Computed values

Q: What does r2SCAN+rVV10 give for one Ne atom in non-crystalline Ta2O5 (at one cell's bottleneck, in a ring of 5 Ta and 5 O atoms, centred 1.72 Å from the nearest atom of the undisturbed glass, closest contact Ne to O 2.23 Å, at the transition state) (remark: a learned potential made the glass; the top is approximate, as no saddle converged)?
A: The Ne Bader charge is -0.05 e, the Δr_max of the host atoms is 0.51 angstrom and the host strain energy is 0.50 eV.